First-principles data

amorphous In-Ga-Zn oxide (In:Ga:Zn = 5:1:6), Ga atom (bonded to 5 O; to 4 O without the defect; 3.48 Å from the defect) at an O vacancy (charge 0; the missing O was bonded to 4 Zn; nearest metals Zn at 1.6 Å, Zn at 1.6 Å, Zn at 1.7 Å, Zn at 2.1 Å and Ga at 3.5 Å) / DFT (r2SCAN) (remark: such values missed their lab check; a learned potential made the glass; the sign means little, as η is near 1) / ⁷¹Ga QCC (C_Q) -13.4 MHz / electric field gradient asymmetry parameter 0.99